## SrZnGaGe2 (I-4m2)
r2SCAN meta-GGA results
resistivity times mean free path along worst axis: 40.8 ×10⁻¹⁶ Ω m²